DFT results

Formula & Space group & Method & Result \\
\hline
Ag$_2$GeTe$_2$Se & #36 & r²SCAN+rVV10 and r²SCAN & elastic stiffness C44 9.3 GPa; elastic stiffness C55 12.6 GPa; elastic stiffness C66 12.3 GPa \\
SrBiO$_2$(NO$_3$) & #8 & r2SCAN & elastic stiffness C46 0.8 GPa \\
trilithium niobate & #31 & r2SCAN & elastic stiffness C44 38.4 GPa; elastic stiffness C55 44.4 GPa; elastic stiffness C66 32.7 GPa \\
K$_2$Be$_2$Si$_6$O$_{15}$ & #36 & r2SCAN & elastic stiffness C44 38.1 GPa; elastic stiffness C55 67.5 GPa; elastic stiffness C66 39.9 GPa \\
ordered CdTe$_{0.25}$Se$_{0.75}$ & #25 & r²SCAN+rVV10 and r²SCAN & elastic stiffness C44 20.7 GPa; elastic stiffness C55 20.6 GPa; elastic stiffness C66 8.0 GPa \\
HgCd$_2$S$_3$ & #9 & r²SCAN+rVV10 and r²SCAN & elastic stiffness C11 88.3 GPa; elastic stiffness C12 52.5 GPa; elastic stiffness C13 47.6 GPa; elastic stiffness C22 88.2 GPa; elastic stiffness C23 47.7 GPa; elastic stiffness C33 93.8 GPa \\
shortite Na$_2$Ca$_2$(CO$_3$)$_3$ & - & r2SCAN & elastic stiffness C44 35.1 GPa; elastic stiffness C55 30.1 GPa; elastic stiffness C66 30.4 GPa \\
Ag2CdGeTe2Se2 & C2 & r²SCAN+rVV10 and r²SCAN & elastic stiffness C46 -1.0 GPa \\
La$_5$Y$_3$O$_{12}$ & #24 & r2SCAN & elastic stiffness C44 53.3 GPa; elastic stiffness C55 53.7 GPa; elastic stiffness C66 54.6 GPa \\
BiAsN & #8 & r²SCAN+rVV10 and r²SCAN & elastic stiffness C46 1.4 GPa \\
InAlSnF6 & Cm & r²SCAN+rVV10 and r²SCAN & elastic stiffness C11 72.7 GPa; elastic stiffness C12 47.1 GPa; elastic stiffness C13 10.8 GPa; elastic stiffness C22 41.0 GPa; elastic stiffness C23 17.1 GPa; elastic stiffness C33 24.4 GPa \\
Ni$_2$Fe$_3$P$_6$TeO$_{24}$ & #146 & r²SCAN+U and HSE06 & elastic stiffness C11 223 GPa; elastic stiffness C12 108 GPa; elastic stiffness C13 70.1 GPa; elastic stiffness C33 158 GPa; elastic stiffness C44 54.2 GPa; elastic stiffness C14 1.5 GPa \\